Calculated properties

1. MoW2Nb2(110) in Fmm2, 5.2 Å thick: AM05 density of states within about 0.2 eV of the Fermi level 1.138 states/eV per atom
2. GaPtTi in P63/mmc: HSE density of states within about 0.2 eV of the Fermi level 0.346 states/eV per atom
3. AlFe3(100) in I4/mmm, 10.0 Å thick: r²SCAN density of states within about 0.2 eV of the Fermi level 0.655 states/eV per atom, spin polarisation near the Fermi level -36.77 %, largest spin moment on one atom 2.908 μB
4. Ta2PdTe6 in C2/m, 2D slab, 1-layer-thick film: rev-vdW-DF2 density of states within about 0.2 eV of the Fermi level 0.261 states/eV per atom
5. Pt2RuSc3(110) in P4/mmm, 4.6 Å thick: HSE (remark: doubtful) density of states within about 0.2 eV of the Fermi level 0.544 states/eV per atom
6. Mg2RhAu in Fm-3m, (110) surface, 8.9 Å film: r²SCAN density of states within about 0.2 eV of the Fermi level 0.424 states/eV per atom
7. Ni2Co3Rh(11-20) in P3m1, 6.3 Å thick: r²SCAN density of states within about 0.2 eV of the Fermi level 0.888 states/eV per atom, spin polarisation near the Fermi level -64.44 %, largest spin moment on one atom 2.176 μB
8. Pt5Rh4 in I4/mmm: TASK density of states within about 0.2 eV of the Fermi level 1.728 states/eV per atom
9. Zn4Cu4Ca, (101)-cut slab, ≈11-Å-thick layer, indices in the ordered crystal's lattice basis: HSE density of states within about 0.2 eV of the Fermi level 0.331 states/eV per atom
10. Ru5Mo2(0001) in R-3m, 15.5 Å thick: GGA-PBEsol density of states within about 0.2 eV of the Fermi level 1.117 states/eV per atom
11. W2Ta2C3Si in C2/m: LDA density of states within about 0.2 eV of the Fermi level 0.391 states/eV per atom
12. Au2NiMg4(10-10) in R-3m, 5.2 Å thick: r²SCAN density of states within about 0.2 eV of the Fermi level 0.455 states/eV per atom
13. Al5Ni2CoRu2 in P4/mmm: GGA-PBEsol (remark: doubtful) density of states within about 0.2 eV of the Fermi level 0.457 states/eV per atom
14. Bi2AuMg6(10-10) in P-62m, 6.6 Å thick: SCAN+rVV10 (remark: doubtful) density of states within about 0.2 eV of the Fermi level 0.189 states/eV per atom
15. Pt4Cu5Ge in P-1: HSE density of states within about 0.2 eV of the Fermi level 0.227 states/eV per atom
16. Au5Cu in Amm2: HSE density of states within about 0.2 eV of the Fermi level 0.249 states/eV per atom
17. RhCoP in P4/nmm, (100) surface, 8.8 Å film: r²SCAN density of states within about 0.2 eV of the Fermi level 0.930 states/eV per atom
18. Ni2CoSe4(010) in C2/m, 7.2 Å thick: r²SCAN density of states within about 0.2 eV of the Fermi level 0.510 states/eV per atom
19. V4AuC2S in P-6m2, (11-20) surface, 6.0 Å film: r²SCAN+D3(BJ)-ATM density of states within about 0.2 eV of the Fermi level 0.770 states/eV per atom
20. GaNi2Y, (11-20)-cut slab, ≈12-Å-thick layer, indices in the ordered crystal's lattice basis: vdW-DF-cx density of states within about 0.2 eV of the Fermi level 0.702 states/eV per atom
21. BaIn4Ge2 in P42/mnm, (001) surface, 6.7 Å film: GGA-PBEsol density of states within about 0.2 eV of the Fermi level 0.436 states/eV per atom
22. HfSeTe in Pm, 2D slab, 2L: r²SCAN+rVV10+SOC density of states within about 0.2 eV of the Fermi level 0.100 states/eV per atom
23. AlPtMn in P63/mmc: GGA-PBEsol density of states within about 0.2 eV of the Fermi level 0.566 states/eV per atom, spin polarisation near the Fermi level -36.65 %, largest spin moment on one atom 3.179 μB
24. CuPd3Fe(100) in Cmcm, 7.8 Å thick: r²SCAN+rVV10 (remark: doubtful) density of states within about 0.2 eV of the Fermi level 0.552 states/eV per atom, spin polarisation near the Fermi level -42.92 %
25. RuCoP2 in P21/m: r²SCAN+rVV10 density of states within about 0.2 eV of the Fermi level 0.298 states/eV per atom
26. NiSe, (110)-cut slab, approx. thickness 9 Å, Te instead of the outermost Se: GGA-PBEsol density of states within about 0.2 eV of the Fermi level 0.906 states/eV per atom
27. MnTe2 in P-3m1, 2D slab, 1-layer-thick film: HSE density of states within about 0.2 eV of the Fermi level 0.341 states/eV per atom, spin polarisation near the Fermi level 73.12 %, largest spin moment on one atom 3.975 μB
28. ScSbSe, (110)-cut slab, roughly 11 angstroms thick, using the ordered phase's crystallographic axes, outermost scandium atoms replaced by yttrium: GGA-PBEsol density of states within about 0.2 eV of the Fermi level 0.407 states/eV per atom
29. AuTa4SiC2(11-20) in P-6m2, 7.9 Å thick: r²SCAN+D3(BJ) density of states within about 0.2 eV of the Fermi level 0.393 states/eV per atom
30. Ni3Mg(0001) in P63/mmc, 4.1 Å thick: GGA-PBEsol density of states within about 0.2 eV of the Fermi level 1.375 states/eV per atom, spin polarisation near the Fermi level -60.87 %, largest spin moment on one atom 0.521 μB, magnetocrystalline anisotropy (positive for an easy axis) -0.042 meV/atom, magnetocrystalline anisotropy per area of the film (positive for an easy axis) -0.234 mJ/m², orbital moment of the most magnetic element 0.042 μB
31. CoSeS in P3m1, sheet, 2 layers: r²SCAN density of states within about 0.2 eV of the Fermi level 0.603 states/eV per atom
32. In2PdSc(110) in C2/m, 9.0 Å thick: r²SCAN density of states within about 0.2 eV of the Fermi level 0.577 states/eV per atom